DFT results

According to r2SCAN and r2SCAN+rVV10, SrBa₅S₆ in C2/m has a maximum polar-mode LO frequency ωLO of 265 1/cm.
At the r2SCAN and HSE06 level, CuY₂Ge₄O₁₂ in P-1 shows a maximum polar-mode LO frequency ωLO of 908 1/cm.
According to r²SCAN, NdBO₃ in P-1 has a maximum polar-mode LO frequency ωLO of 1449 1/cm.
According to r2SCAN and HSE06, K₂PbCuN₆O₁₂ in Fmmm has a maximum polar-mode LO frequency ωLO of 1396 1/cm.
According to r²SCAN, ScVO₈Se₂ in P2₁/c has a maximum polar-mode LO frequency ωLO of 990 1/cm.
At the r2SCAN and r2SCAN+rVV10 level, Sr₃BaSb₂O in I4mm shows a maximum polar-mode LO frequency ωLO of 320 1/cm.
According to r²SCAN, MgMoO4 in Cmcm has a maximum polar-mode LO frequency ωLO of 1010 1/cm.
According to r²SCAN, Ga₃AsS₃ in Cm has a maximum polar-mode LO frequency ωLO of 419 1/cm.
At the r2SCAN+U and HSE06 level, VCr₂ZnO₆ in P1 shows a maximum polar-mode LO frequency ωLO of 777 1/cm.
According to r²SCAN, TaTbO₄ in C2/c has a maximum polar-mode LO frequency ωLO of 834 1/cm.
At the r²SCAN level, CdSiAsP in I2₁2₁2₁ shows a maximum polar-mode LO frequency ωLO of 479 1/cm.
At the r2SCAN+U and HSE06 level, FeTlF₃ in Cmmm shows a maximum polar-mode LO frequency ωLO of 471 1/cm.
At the r2SCAN and r2SCAN+rVV10 level, ordered InAs₀.₅P₀.₅ in P-4m2 shows a maximum polar-mode LO frequency ωLO of 324 1/cm.
At the r2SCAN and r2SCAN+rVV10 level, Ba(OH)I·4H2O in P-1 shows a maximum polar-mode LO frequency ωLO of 3699 1/cm.
According to PBEsol+U, MgCu₂O₃ in Pmmn has a maximum polar-mode LO frequency ωLO of 603 1/cm.
At the r²SCAN level, Ag2SiS3 in Cc shows a maximum polar-mode LO frequency ωLO of 609 1/cm.
According to r²SCAN, Al₁₀Ge₂O₁₉ in Cmc2₁ has a maximum polar-mode LO frequency ωLO of 1045 1/cm.
According to r2SCAN+U and HSE06, Ca2CoTeO6 in P21/c has a maximum polar-mode LO frequency ωLO of 738 1/cm.
At the r2SCAN+U and HSE06 level, SrCaNiF6 in P-31c shows a maximum polar-mode LO frequency ωLO of 489 1/cm.
At the r²SCAN level, HfLaO₂N in I2₁2₁2₁ shows a maximum polar-mode LO frequency ωLO of 859 1/cm.
According to r²SCAN, Ca4Mg4Fe3H22 in P-43m has a maximum polar-mode LO frequency ωLO of 1768 1/cm.
According to r2SCAN and HSE06, RuInO₄ in P2₁/c has a maximum polar-mode LO frequency ωLO of 779 1/cm.
According to r2SCAN and PBEsol+U, 6H-perovskite Ru₂SmBa₃O₉ (remark: has imaginary modes) has a maximum polar-mode LO frequency ωLO of 712 1/cm.
According to r²SCAN, Al₂Dy₂SrO₇ in I4/mmm has a maximum polar-mode LO frequency ωLO of 807 1/cm.